Calculated properties

[r2SCAN+SOC] tetragonal Cd₂Rb₃Cl₂F₅ (I4/mmm): energy separation of the spin-split valence bands = 0.00 meV, VB spin-splitting coefficient α = 0.00 eV Å, energy separation of the spin-split conduction bands = 0.00 meV, spin-splitting coefficient α_CB = 0.00 eV Å
[r2SCAN+SOC] zeolite ABW-type LiZnAsO₄·H₂O: energy separation of the spin-split valence bands = 7 meV, VB spin-splitting coefficient α = 0.11 eV Å, energy separation of the spin-split conduction bands = 0.00 meV
[r2SCAN+SOC] monoclinic SrN₃Br (P2₁/m): energy separation of the spin-split valence bands = 0.00 meV, VB spin-splitting coefficient α = 0.00 eV Å, energy separation of the spin-split conduction bands = 0.00 meV, spin-splitting coefficient α_CB = 0.00 eV Å
[r2SCAN+SOC] orthorhombic CuNa₂H₃ (Cmce): energy separation of the spin-split valence bands = 0.00 meV, VB spin-splitting coefficient α = 0.00 eV Å, energy separation of the spin-split conduction bands = 0.00 meV, spin-splitting coefficient α_CB = 0.00 eV Å